[SevenNet-l3i5 (machine-learned potential)] U3Si2C2 (space group I4/mmm) (remark: without LO-TO splitting): top zone-centre optical mode = 712 1/cm
[PET-OMat-S (machine-learned potential)] Be2PN3 (space group Cmc21) (remark: without LO-TO splitting): top zone-centre optical mode = 992 1/cm
[PBEsol] Ge2SnS3 (space group P-3m1) (remark: without LO-TO splitting): top zone-centre optical mode = 248 1/cm
[rVV10] CH3N3O2Se (space group P-1), under 2 GPa pressure (remark: without LO-TO splitting): top zone-centre optical mode = 3112 1/cm
[PET-OMAD-S+D3(BJ) (machine-learned potential)] BiInS3 (space group Cmc21) (remark: without LO-TO splitting): top zone-centre optical mode = 337 1/cm
[rVV10] C22H12Se4 (space group P-1) (remark: without LO-TO splitting): top zone-centre optical mode = 3110 1/cm
[WC] ordered Si0.5Sn0.5 (space group P63mc), +2% (0001) biaxial strain (remark: without LO-TO splitting): top zone-centre optical mode = 336 1/cm
[PBEsol] ordered LuTe0.5S0.5 (space group P63/mmc) (remark: without LO-TO splitting): top zone-centre optical mode = 326 1/cm
[PBEsol] ordered PtSi0.5Sn0.5 (space group Fdd2) (remark: without LO-TO splitting): top zone-centre optical mode = 348 1/cm
[HSE06] Nb3Mo5 (space group P4/mmm) (remark: without LO-TO splitting): top zone-centre optical mode = 279 1/cm
[PBEsol] Hf2Sn (space group P63/mmc) (remark: without LO-TO splitting): top zone-centre optical mode = 183 1/cm
[HSE06] CuAuInSn2 (space group P3m1) (remark: without LO-TO splitting): top zone-centre optical mode = 185 1/cm
[r²SCAN+D3(BJ)] C15H7Cl2N4O2 (space group P21/c), under 1 GPa pressure (remark: without LO-TO splitting): top zone-centre optical mode = 3268 1/cm
[MACE-MPA-0 (machine-learned potential)] lead zinc tungstate (Pb2ZnWO6) (space group I4/m) (remark: without LO-TO splitting): top zone-centre optical mode = 776 1/cm
[MACE-MPA-0 (machine-learned potential)] TaWRuNi5 (space group Amm2) (remark: without LO-TO splitting): top zone-centre optical mode = 214 1/cm
[PBEsol] CoNiSn6 (space group R-3) (remark: without LO-TO splitting): top zone-centre optical mode = 247 1/cm
[MACE-MPA-0+D3(BJ) (machine-learned potential)] Hf3PtS7Se (space group P3m1) (remark: without LO-TO splitting): top zone-centre optical mode = 335 1/cm
[MACE-MPA-0 (machine-learned potential)] Bi2Au2Sn (space group P3m1) (remark: doubtful: it relaxed to a cell whose proportions differ from the given one's by over 8%; without LO-TO splitting): top zone-centre optical mode = 117 1/cm
[PBEsol] NbPt (space group P2/m) (remark: without LO-TO splitting): top zone-centre optical mode = 239 1/cm
[PET-MAD-S 1.6 (machine-learned potential)] Pb3GeS4 (space group Pmn21) (remark: without LO-TO splitting): top zone-centre optical mode = 251 1/cm
[MACE-MPA-0+D3(BJ) (machine-learned potential)] Sb3Cl14Br (space group I4/m) (remark: without LO-TO splitting): top zone-centre optical mode = 378 1/cm
[MACE-MPA-0 (machine-learned potential)] Ca2MgSbBi (space group Cmc21) (remark: without LO-TO splitting): top zone-centre optical mode = 236 1/cm
[PBEsol] Ag6CdIn (space group P4/mmm) (remark: without LO-TO splitting): top zone-centre optical mode = 161 1/cm
[PET-OMat-S (machine-learned potential)] Ti3Pt2NiSi3 (space group P3m1) (remark: without LO-TO splitting): top zone-centre optical mode = 345 1/cm